Computed values

- InSbV2O8 (P2): HSE06 density 3.246 g/cm3, average nearest-neighbor distance ⟨dNN⟩ 1.747 Å, cell length a 5.524 Å, cell parameter along the b axis 6.746 Å, lattice parameter c 6.408 Å, lattice angle β of the conventional cell 92.10 degrees